DFT results

D022 NbAl$_{3}$
functional: PET-OMAD-S (machine-learned potential)
atomic volume: 15.7 Å³ per atom

tetragonal CuIn$_{2}$S$_{4}$ in I4$_{1}$/amd, tetragonal
functional: DFT (PBEsol)
lattice parameter a: 7.382 Å
unit cell dimension c: 10.45 Å

cubic Cu$_{3}$Ni in Pm-3m, cubic
functional: DFT (PBE)
remark: doubtful: it includes the strain energy of another functional's geometry
E$_{form}$: 0.04 eV/atom

cubic CuIn$_{5}$O$_{8}$ in F-43m, cubic, neutral vacancy on the O sublattice (next to 4 In), 28-atom cell
functional: DFT (PBE)
N(E) within ~0.4 eV of E$_{F}$: 0.270 states/eV per atom

YbH2 in Pnma, (110) surface, 5.9 Å film
functional: HSE06 hybrid DFT
remark: 4f levels left out
electron affinity (EA): 1.38 eV

cubic Ni$_{2}$InSn in Fm-3m, cubic
functional: vdW-DF-C09
calculated energy band gap: 0.00 eV

monoclinic HfTiN$_{2}$BrCl in Pm, monoclinic
functional: HSE06 hybrid DFT
calculated energy band gap: 2.15 eV

layered LiCoO2 in R-3m, Pb substituting for Co, under +2% of biaxial strain in the (0001) plane, 1 in 13
functional: r2SCAN meta-GGA
remark: doubtful: it includes the strain energy of another functional's geometry
substitution energy E$_{sub}$: 7.46 eV

tetragonal ZnCdGe$_{2}$P$_{4}$ in I-4, tetragonal, Au-for-Cd substitution, 1 in 4
functional: RPBE
remark: doubtful: it includes the strain energy of another functional's geometry
substitution energy E$_{sub}$: 1.04 eV

monoclinic WMoTe$_{4}$ in C2/m, monoclinic, sheet, 1 layer
functional: rev-vdW-DF2
effective mass of electrons: 0.46 m0

tetragonal ZnSnSb$_{2}$ (110) surface in I-42d, tetragonal, 8.9 Å film
functional: PBE+D3
remark: doubtful: it includes the strain energy of another functional's geometry
surface energy: 0.62 J/m2

monoclinic TiTaNbO$_{6}$ in C2/m, monoclinic, neutral antisite Ta on the Ti sublattice, 36-atom cell
functional: r2SCAN meta-GGA
N(E) within ~0.4 eV of E$_{F}$: 0.234 states/eV per atom